Computed values

Formula & Space group & System & Method & Enthalpy of formation [eV atom⁻¹] & measured \\
\hline
Ca$_2$H(BH$_4$)$_3$ & #1 & - & r²SCAN & -0.40 & - \\
Ag$_2$FeI$_4$ & #121 & - & r2SCAN+U+rVV10 & -0.31 & - \\
La2PI & P63/mmc & - & r2SCAN+rVV10 & -1.70 & - \\
Cs$_3$Zr$_2$Cl$_9$ & #167 & - & r2SCAN+rVV10 & -2.31 & - \\
NaBa$_2$CuO$_4$ & #139 & - & r²SCAN & -2.01 & - \\
CsKSn2F6 & Fm-3m & - & r²SCAN & -2.53 & - \\
Sc2Co3Si5 & Ibam & - & r²SCAN & -0.67 & - \\
TlBiSe$_2$ & #166 & - & optB86b-vdW & -0.44 & - \\
InSnI3 & Cmcm & - & r²SCAN & -0.53 & - \\
Sr$_7$Fe$_2$O$_{11}$ & #139 & - & r²SCAN & -2.64 & - \\
Ac$_2$NiAlO$_6$ & #139 & - & r2SCAN+U & -3.04 & - \\
Sr2BiScO6 & Fm-3m & - & r2SCANh & -2.63 & - \\
B1 HoSe & - & - & r²SCAN & -1.99 & - \\
Ni3PdS4 & P42/m & - & GGA-PBE & -0.29 & - \\
EuPS$_3$ & #14 & - & r²SCAN & -1.29 & - \\
TlInSnS4 & Pmma & - & r²SCAN & -0.63 & - \\
Li$_2$NiN & #191 & no spin & r²SCAN & -0.38 & - \\
RhPd$_8$As & #12 & - & GGA-PBE & -0.12 & - \\
CuAu2RhO4 & C2/m & - & r²SCAN & -0.56 & - \\
ScZrC2 & R-3m & - & r²SCAN & -0.66 & - \\
UBC & #63 & - & r²SCAN & -0.52 & - \\
TaBe2B6 & P63/mmc & - & r²SCAN & -0.11 & - \\
MnICl & #164 & - & r2SCAN+U & -1.21 & - \\
Li$_2$BeCl$_4$ & #121 & - & r2SCANh & -1.91 & Li2BeCl4 (phase not stated): formation enthalpy -1320 kJ/mol (298 K) \\